Computed values

Si vacancy with added H near the interface of SiO2 on the polar faces of 4H-SiC, interface 1 (SiO$_{2}$ on the silicon face, (0001), of 4H-SiC), 3.2 Å into the 4H-SiC; TASK (remark: one site in one model; the defect moves or rebonds away from this site; the same calculation in HSE06 missed its lab check); (+1/-1) charge transition level above the VBM of 4H-SiC: 0.71 eV
TiSi(210) surface reaction SiBr$_{2}$N(CH$_{3}$)$_{2}$* → SiBrN(CH$_{3}$)$_{2}$* + Br* (Si-terminated slab, cell edges b < c < a); RPBE//rev-vdW-DF2 (remark: not checked against measurements); ΔE of reaction with adsorbates at infinite separation: -0.12 eV
C (Fd-3m), Te on C's site, charge -1, 1 unpaired electron, Te relaxed off the site, no free-carrier scattering; HSE06 (partly with r2SCAN force constants) + T-matrix and Boltzmann transport (remark: the same calculation in r2SCAN missed its lab check on dopants that give free carriers; leaves out scattering by the defect's spin or reorientation; from a small supercell, whose images affect the defect strongly); κ$_{L}$ at room temperature with 1 × 10¹⁷ defects/cm³: 2560 W m-1 K-1; κ$_{ph}$ (T = 300 K, n$_{def}$ = 1 × 10¹⁸ cm⁻³): 2240 W m-1 K-1; κ$_{lat}$(300 K) at a defect concentration of 1×10¹⁹ cm⁻³: 1240 W m-1 K-1; k$_{ph}$ (300 K, defect conc. 1e20 cm⁻³): 354 W m-1 K-1
dissociative attachment process e + AlHFCl → Cl⁻ + AlHF in the gas phase; CCSD(T)//ωB97X-D3(BJ) (remark: not checked against measurements); thermochemical threshold E$_{th}$(0 K): 1.58 eV
aqueous cleavage of the Si-O bond of SiF2-O in the ring SiF2O(SiH2O)2 (a cluster model of strained SiO2) by water, 3 additional explicit water molecules, pure water, associative pathway, not the lowest one found; PBE0-D3(BJ)/SMD//B3LYP-D4 (remark: this method missed its lab check); free energy of activation ΔG$_{act}$ (25 °C, max. rise from reactants or any prior minimum): 40.0 kJ/mol
missing oxygen atom in an amorphous InGaZnO$_{4}$ network quenched at 3 K/ps; HSE06 (remark: a learned potential made the glass; not checked against measurements; the RPA puts such levels lower in energy; leaves out sites that trap nothing; some of its traps are shallow in r2SCAN, and may ionise in a larger cell); SD of the (+2/0) CTL over sites: 0.44 eV; transition energy E(+2/0), standard deviation over sites, after any downhill jump in each charge state: 0.34 eV; σ$_{sites}$ of the +2/0 transition level, both charges at a single site: 0.39 eV
amorphous In-Ga-Zn oxide (In:Ga:Zn = 1:1:2), O atom (bonded to 2 In and 2 Zn; 3.41 Å from the defect) at an O vacancy (charge 0; the missing O was bonded to 2 In and 2 Zn; nearest metals Zn at 1.7 Å, In at 2.0 Å, In at 2.1 Å, Zn at 2.4 Å and In at 3.2 Å); HSE06 on r2SCAN geometries (remark: such values missed their lab check; a learned potential made the glass); C_Q(¹⁷O): -3.61 MHz
gaseous RhF4; ωB97M-V//PBE0-D3(BJ); ground-state spin degeneracy, 2S+1: 4
substitutional Co on the Al site at the Σ3 (112)[1$\bar{1}$0] symmetric tilt grain boundary of CsCl-type RuAl, replacing aluminum 1.4 Å from the grain-boundary plane, one solute atom for every 0.87 nm²; r2SCAN (remark: not checked against measurements; the host has moments that may be an artifact); segregation energy E$_{seg}$ (zero: solute substituting in bulk RuAl, negative: bound): -0.15 eV
F atom transfer from adsorbed TiF$_{4}$ to the Si-terminated C54-TiSi$_{2}$(111) surface, leaving TiF$_{3}$*; optB88-vdW//rev-vdW-DF2 (remark: this method puts whole depositions too far uphill); ΔE of reaction with adsorbates at infinite separation: -0.18 eV
gas-phase dissociative ionization e⁻ + V(OiPr)2 → V(OiPr) + OiPr⁺ (rearranged) + 2 e⁻; B2GP-PLYP-D3(BJ)//ωB97X-D3(BJ) (remark: not checked against measurements); thermochemical threshold E$_{th}$(0 K): 10.62 eV
CoSi$_{2}$, densely packed, square-faceted A step on the (111) facet, CaF2 structure, single-trilayer step on unreconstructed (113) vicinal, complete Si/Co/Si terraces of width 5.4 Å, next-to-lowest-energy PBEsol edge termination at the center of the chemical potential window, 5-coordinate Si as its least coordinated site, stoichiometry preserved; PBEsol (remark: such dipoles came out smaller than the few measured ones); step dipole moment per repeat unit (positive when it reduces the work function): 0.108 D